First-principles data

1. interstitial H in a non-crystalline In-Ga-Zn mixed oxide (In:Ga:Zn = 1:1:2 by moles of metal), averaged over 7 sites with neighbourhood 1 Ga + 1 Zn: HSE (remark: a learned potential made the glass; not checked against measurements; in r2SCAN it would probably ionise first at some sites) lowest single-hop barrier (charge -1, H moves among the metals) 0.72 eV
2. interstitial H in a non-crystalline In-Ga-Zn mixed oxide (In:Ga:Zn = 1:1:4 by moles of metal), site-averaged: HISS (remark: a learned potential made the glass; not checked against measurements) lowest single-hop barrier (charge +1, the proton moves to another O) 0.69 eV
3. oxygen vacancy in amorphous Ga–Zn–O (Ga:Zn = 5:1), site-averaged: r²SCAN (remark: a learned potential made the glass; not checked against measurements; only 4 of 32 sites gave a value; in r2SCAN it would probably ionise first at some sites) lowest single-hop barrier (charge 0, the O about it rearrange, while its electrons stay on the same two metals) 1.21 eV
4. interstitial H2 in amorphous In-Zn-O (In:Zn = 1:1), averaged over sites bordering voids: r²SCAN (remark: a learned potential made the glass; not checked against measurements) lowest single-hop barrier (charge 0, from H2 to one H on metal and a hydroxyl) 0.41 eV, lowest single-hop barrier (charge 0, H2 moves to another place) 1.13 eV